Simulation summary

Formula	Space group	Case	Method	Result
barium lead hafnium oxide (BaPbHf$_2$O$_6$)	P4/mmm	-	DFT-PBEsol	a-axis length 4.132 Å; c 8.259 Å; mass density 9.392 g cm⁻³; average nearest-neighbor distance ⟨d$_{NN}$⟩ 2.231 Å; min. Pb–1NN distance 2.911 Å; maximum first-shell bond length around lead 2.922 Å
Nb5MoN6	P-6m2	-1% biaxial strain in the (0001) plane	DFT (LDA)	a-axis length 2.905 Å; c 16.48 Å; mass density 8.886 g cm⁻³; average nearest-neighbor distance ⟨d$_{NN}$⟩ 2.160 Å; min. N–1NN distance 2.136 Å; maximum first-shell bond length around nitrogen 2.185 Å